formula  case  method  remark  pre-reaction adsorption energy, negative when bound [eV]  E(product) − E(separated reactants) [eV]
clean, stepped (001) surface of silicon (2×1, SB steps, rebonded edge)  reaction BH3(g) → BH2* + H* (dissociative adsorption) at the two atoms of the upper terrace's last dimer (bare Si and bare Si), periodic surface cell, 4.73 nm²  rev-vdW-DF2//r²SCAN+rVV10  not checked against measurements; the steps were kept buckled, though a level form with spins is lower in some methods  -1.90  -1.84